DFT results

We ran r2SCAN+D4 on CdCl2 (No. 166) and found that its lowest optical phonon frequency ω_opt(Γ) is 133 cm-1, its maximum phonon frequency ω_max at Γ (with NAC) is 237 cm-1 and its smallest principal static dielectric constant is 3.76.
When CaLaN2H (No. 160) is calculated with DFT (PBEsol), the calculated Eg^dir is 1.51 eV.
When Tc2Rh3 (No. 166) is calculated with DFT (r2SCAN), the magnetization M is 0.00 Bohr magnetons per atom.
When Cs2W2O7 (Cmce) is calculated with DFT (r2SCAN), the magnetization M is 0.00 Bohr magnetons per atom.
We ran r2SCAN+rVV10 on Sr3Sc2O5I2 (No. 63) and found that its E_form is -3.18 eV per atom.
When NiGa2 (Fm-3m) is calculated with DFT (PBE), the E_form is -0.31 eV per atom.
When AgPbMgF5 (C2/c) is calculated with DFT (r2SCAN), the V/N is 13.3 Å³/atom.
When Li5Ir2AlSi2 (No. 166) (element: Al) is calculated with r2SCAN, with a core hole, the mean Al 2p3/2 core-level binding energy from core-hole calculations is 73.00 eV and the site-to-site spread in Al 2p3/2 binding energy (max − min) is 0.00 eV.